Computed values

Within LAK with a full core hole on r2SCAN geometries, an O atom (neighbours Zn at 1.93 Å (which has 5 O), Zn at 1.96 Å (4 O), Zn at 2.13 Å (4 O), In at 2.36 Å (6 O)) in amorphous form of InGaZnO4 (pristine structure from quench run 8, 1 eV line broadening, absolute energy scale set by the measured peak of ZnO) (remark: not checked against measurements; a learned potential made the glass) is found to have a peak absorption cross section at the oxygen K edge (1st peak out of 3) of 1.17 Mb, an oxygen K-edge photoabsorption cross section at peak 2 of 3 of 0.63 Mb and an O K-edge XANES peak cross-section (peak 3 of 3) of 0.51 Mb.